First-principles data

[r²SCAN+rVV10] hydroxylated hexagonal La2O3(0001), with 10.0 OH per nm², C atom (in C2H6AlO; bonded to 2 H, C and Al) of the adsorbed product of the step O-AlEt2* + H2O → O-AlEt(OH)* + C2H6 (earlier: AlEt3 monomer binds at O-H and loses Et as C2H6), coverage 0.83 per nm² (remark: one of several forms of this termination; the surface is metastable, as it has a lower form; the product may have lower forms): internuclear distance of the carbon-hydrogen bond = 1.10 Å, interatomic distance between bonded C atoms = 1.54 Å, internuclear distance of the carbon-aluminum bond = 1.98 Å, height above the topmost non-hydrogen atom of the adsorbate-free surface = 2.3 Å
[r²SCAN+rVV10] low-cristobalite SiO2 (101) facet terminated by single silanols at 4.9/nm², C atom (in C12H29O4Zr; bonded to H, O and 2 C; C-O 1.40 Å, C-C 1.52 Å; one of 3 alike) of reacted Zr(OiPr)4 (turned into C12H29O4Zr (with H from the slab, on O)), surface coverage 0.61 nm⁻² (remark: other products may be lower): internuclear distance of the carbon-hydrogen bond = 1.10 Å, height above the topmost non-hydrogen atom of the adsorbate-free surface = 4.4 Å
[r²SCAN+rVV10] bare monoclinic HfO2(001), C atom (bonded to 3 H and N; one of 2 alike) of intact adsorbed HNMe2, coverage 0.95 per nm² (remark: the surface is metastable, as it has a lower form): internuclear distance of the carbon-hydrogen bond = 1.09 Å, internuclear distance of the carbon-nitrogen bond = 1.47 Å, height above the topmost non-hydrogen atom of the adsorbate-free surface = 2.2 Å
[r²SCAN+rVV10] O-precovered Ru(0001) (0.25 ML, hcp sites, 2×2), C atom (bonded to H and 2 C, and to Ru of the surface; C-C 1.44 to 1.45 Å, C-surface Ru 2.40 Å) of intact adsorbed CpH, surface coverage 0.99 nm⁻² (remark: a bond of the surface opens): internuclear distance of the carbon-hydrogen bond = 1.09 Å, height above the topmost non-hydrogen atom of the adsorbate-free surface = 0.9 Å
[r²SCAN+rVV10] OH-terminated m-ZrO2(-111) (4.5 bridging OH nm⁻²), C atom (bonded to 3 H and C; one of 4 alike) of intact adsorbed Hf(NEtMe)4, surface coverage 0.75 nm⁻² (remark: at best metastable, as a reacted form is lower; a bond of the surface opens): internuclear distance of the carbon-hydrogen bond = 1.09 Å, interatomic distance between bonded C atoms = 1.53 Å, height above the topmost non-hydrogen atom of the adsorbate-free surface = 5.3 Å